crystal; case; functional; remark; nearest-neighbour O_ads–Mo_surf distance [Å]; nearest-neighbour C_ads–Mo_surf distance [Å]; max. O-C bond length (adsorbate) [Å]; d(C–H) in the adsorbate [Å]; d(O–H) in the adsorbate [Å]
HCOOH on Mo(110) with 6.2 preadsorbed O atoms per nm²; supercell area of 1.12 nm²; rev-vdW-DF2; the layer rearranges into a higher form than its reference, and a lower one may exist; 2.11; 2.31; 1.45; 1.10; 1.00